r2SCAN+rVV10 run on Ga₃IO₈ (space group P4̄2₁m, tetragonal) finished: calculated bandgap energy = 0.48 eV
r2SCAN+rVV10 run on HfO₂Se₄W₂ (space group P3̄m1, trigonal) finished: ΔEf = -1.59 eV per atom